With Boltzmann equation in r2SCAN, we obtain for L12 DyAl3 (temperature: 300) a mean relative spectral width of the phonon modes at 300 K from Boltzmann transport theory at the r²SCAN level of 0.86 % and a r2SCAN BTE coherent share of κ_lat at 300 K of 0.47 %.
Calculations on Sr2MnO4 (I4/mmm) (temperature: 300) with Boltzmann equation in r2SCAN yield a mean relative spectral width of the phonon modes at 300 K from Boltzmann transport theory at the r²SCAN level of 1.85 % and a r2SCAN BTE coherent share of κ_lat at 300 K of 2.43 %.
Calculations on rutile TiO2 (P42/mnm) (temperature: 300) with Boltzmann equation in r2SCAN yield a mean relative spectral width of the phonon modes at 300 K from Boltzmann transport theory at the r²SCAN level of 19.40 %.